{"compound": "Rh2MgO4", "space_group": "I4_1/amd", "system": "Rh-site Cr, 1 in 8", "method": "DFT-HSE06", "calculated widest band gap in the vicinity of the Fermi level [eV]": 3.081, "calculated energy gap between occupied and unoccupied states [eV]": 3.081, "net magnetic moment of the simulation cell (spin only) [μB]": 3, "largest local spin magnetic moment μ_spin [μB]": 2.906}
{"compound": "Sn6WMo2", "space_group": "C222", "method": "DFT-r2SCAN", "average distance from W to its 10 nearest neighbors [Å]": 2.964}
{"compound": "PbSn2Cs3Br9", "space_group": "P-3m1", "method": "DFT-PBEsol", "electron effective mass m* [m₀]": 0.12}
{"compound": "ScB7N8", "space_group": "Cm", "system": "neutral N vacancy (site 7 of 8), 48-atom cell", "method": "DFT-r2SCAN", "remark": "doubtful", "net magnetic moment of the simulation cell (spin only) [μB]": 1}